Simulation summary

Crystal & Space group & System & Method & Result & measured \\
\hline
Hg₅MgS₂Te₄ & P3m1 & - & GGA-PBEsol & density 7.101 g/cm³; mean distance to the nearest neighbour 2.692 Å; lattice constant a 4.452 Å; lattice constant c 21.82 Å; mean distance from the Mg site to its 4 nearest neighbours 2.761 Å & - \\
CsCl-type AlRe & - & - & r²SCAN & density 12.59 g/cm³; mean distance to the nearest neighbour 2.634 Å; lattice constant a 3.041 Å; mean distance from the Re site to its 8 nearest neighbours 2.634 Å & - \\
MgCs2SiTeSe3 & Cm & - & GGA-PBEsol & density 4.410 g/cm³; mean distance to the nearest neighbour 2.667 Å; lattice constant a 6.902 Å; lattice constant b 12.68 Å; lattice constant c 6.768 Å; β of the conventional cell 119.7 ° & - \\
Au & P6/mmm & - & r²SCAN & density 17.38 g/cm³; mean distance to the nearest neighbour 2.769 Å; lattice constant a 2.802 Å; lattice constant c 2.769 Å; mean distance from the Au site to its 8 nearest neighbours 2.794 Å & Au (native gold, Fm-3m): density = 19.3 g/cm³ \\
BN₃Zn₃ & P4/mmm & - & GGA-PBEsol & density 5.741 g/cm³; mean distance to the nearest neighbour 1.744 Å; lattice constant a 3.022 Å; lattice constant c 7.884 Å; mean distance from the Zn site to its first shell of neighbours 2.163 Å & - \\
Ag₄AlCd₅ & P4/mmm & - & r²SCAN & density 8.956 g/cm³; mean distance to the nearest neighbour 2.948 Å; lattice constant a 3.082 Å; lattice constant c 19.92 Å; mean distance from the Cd site to its 12 nearest neighbours 2.996 Å & - \\
CoNiSi₂Zr & F222 & - & r²SCAN & density 6.566 g/cm³; mean distance to the nearest neighbour 2.358 Å; lattice constant a 5.243 Å; lattice constant b 9.700 Å; lattice constant c 15.82 Å; mean distance from the Ni site to its 8 nearest neighbours 2.442 Å & - \\
AlGaO₄Zn & I-4 & - & r²SCAN & density 4.311 g/cm³; mean distance to the nearest neighbour 1.810 Å; lattice constant a 4.481 Å; lattice constant c 8.674 Å; mean distance from the O site to its 3 nearest neighbours 1.867 Å & - \\
Ag₂Hg₂S₄Ti & I-42m & - & GGA-PBEsol & density 6.823 g/cm³; mean distance to the nearest neighbour 2.448 Å; lattice constant a 6.609 Å; lattice constant c 8.837 Å; mean distance from the Hg site to its 4 nearest neighbours 2.703 Å & - \\
Ag₃BiO₄ & P-43m & - & r²SCAN & density 7.158 g/cm³; mean distance to the nearest neighbour 2.147 Å; lattice constant a 5.173 Å & - \\
Al₃Mn₂Os & P4/mmm & - & GGA-PBEsol & density 8.159 g/cm³; mean distance to the nearest neighbour 2.546 Å; lattice constant a 3.004 Å; lattice constant c 8.596 Å; mean distance from the Os site to its 8 nearest neighbours 2.563 Å & - \\
O₃Te & P-42₁c & external pressure of 2 GPa & r2SCAN+D3(BJ) & density 6.228 g/cm³; mean distance to the nearest neighbour 1.866 Å; mean distance from the Te site to its 4 nearest neighbours 1.886 Å & O3Te (R-3c) at ambient pressure: density = 5.07 g/cm³ \\
Ir₅Ni & Cmmm & - & r²SCAN & density 20.47 g/cm³; mean distance to the nearest neighbour 2.664 Å; lattice constant a 3.815 Å; lattice constant b 11.45 Å; lattice constant c 3.789 Å; mean distance from the Ni site to its 12 nearest neighbours 2.692 Å & - \\
pyrite-type GeO₂ & - & - & r²SCAN & density 6.720 g/cm³; mean distance to the nearest neighbour 1.918 Å; lattice constant a 4.694 Å; mean distance from the Ge site to its 6 nearest neighbours 1.918 Å & GeO2 (tetragonal, P42/mnm): density = 6.239 g/cm³ (298 K) \\
CCo₃Li & Pm-3m & - & GGA-PBEsol & density 6.534 g/cm³; mean distance to the nearest neighbour 1.991 Å; lattice constant a 3.678 Å; mean distance from the Co site to its 2 nearest neighbours 1.839 Å & - \\
Mn2CoPd9 & I4/mmm & I4/mmm order with 67% unlike pairs & GGA-PBEsol & density 11.05 g/cm³; mean distance to the nearest neighbour 2.699 Å; lattice constant a 5.418 Å; lattice constant c 23.07 Å & - \\
Cr3W6Mo2 & C2/m & - & r²SCAN & density 14.82 g/cm³; mean distance to the nearest neighbour 2.647 Å; lattice constant a 27.75 Å; lattice constant b 4.355 Å; lattice constant c 2.695 Å; β of the conventional cell 93.78 ° & - \\
La₃MgMn & Pm-3m & - & r²SCAN & density 5.486 g/cm³; mean distance to the nearest neighbour 2.878 Å; lattice constant a 5.315 Å; mean distance from the Mn site to its 6 nearest neighbours 2.657 Å & - \\
Ga₃La₃Ru₂ & C2/m & - & r²SCAN & density 7.324 g/cm³; mean distance to the nearest neighbour 2.748 Å; lattice constant a 16.17 Å; lattice constant b 4.592 Å; lattice constant c 5.107 Å; β of the conventional cell 98.05 ° & - \\
BiGe₂O₃ & C2/m & - & r2SCAN+rVV10 & density 6.625 g/cm³; mean distance to the nearest neighbour 1.960 Å; lattice constant a 10.26 Å; lattice constant b 8.167 Å; lattice constant c 5.492 Å; β of the conventional cell 118.8 ° & - \\
HLiTe & Pmc2₁ & - & GGA-PBEsol & density 3.362 g/cm³; mean distance to the nearest neighbour 2.054 Å; lattice constant a 6.772 Å; lattice constant b 4.447 Å; lattice constant c 8.892 Å; mean distance from the Te site to its first shell of neighbours 1.684 Å & - \\
Pt₂SnZr & P4₂/mmc & - & r²SCAN & density 13.21 g/cm³; mean distance to the nearest neighbour 2.845 Å; lattice constant a 6.797 Å; lattice constant c 6.528 Å; mean distance from the Sn site to its first shell of neighbours 3.074 Å & - \\
MgGa6Al & P4/mmm & at 5 GPa & r²SCAN & density 5.984 g/cm³; change in volume -6.627 % & - \\
NdSBr & P4/nmm & - & GGA-PBEsol & density 6.006 g/cm³; mean distance to the nearest neighbour 2.823 Å; lattice constant a 4.329 Å; lattice constant c 7.560 Å; mean distance from the Br site to its 12 nearest neighbours 3.189 Å & NdSBr (monoclinic, P21/c): density = 5.1 g/cm³ (X-ray density) \\